Calculated properties

| formula | space group | case | theory | remark | result |
|---|---|---|---|---|---|
| gaseous Mg(SiMe3)2 | - | name: bis(trimethylsilyl)magnesium | binary-encounter-Bethe (BEB) theory on G0W0 levels//ωB97X-D3(BJ) | this method missed its lab check | maximum total electron-impact ionization cross section 31.5 Å² |
| gas-phase dissociative electron attachment e⁻ + CoFCl(tmeda) → CoFCl⁻ + tmeda | - | tmeda: tetramethylethylenediamine | ωB97M-V//ωB97X-D3(BJ) | not checked against measurements | thermochemical threshold E_th(0 K) 0.01 eV |
| Ga7AlAs8 | F-43m | interstitial P, an ordered alloy, with the pure elements as reservoirs | rev-vdW-DF2 with HSE06 band edges | a lower state may be missing; not checked against measurements | E_form (E_F at midgap) 3.14 eV; lowest-formation-energy charge state at midgap 0.00 e |
| a-InGaZnO (In:Ga:Zn = 1:3:6) | - | O atom (bonded to 1 In, 1 Ga and 2 Zn; 2.40 Å from the defect) at interstitial H (charge -1; as a hydroxyl; nearest metals Zn at 2.4 Å, In at 2.6 Å, Ga at 2.6 Å, Ga at 2.6 Å and Zn at 2.7 Å) | DFT-r2SCAN | not checked against measurements; a learned potential made the glass; metals trap two of the electrons, and in HSE06 such forms are almost never as stable as charge +1; without the cell's charged background, about 0.2 eV higher per unit of positive charge; with the core hole its sign may differ | ΔE_B(O 1s, initial state) with respect to the pristine-film O average 0.04 eV; initial-state oxygen 1s core-electron binding energy minus that of the same atom without the defect -0.37 eV |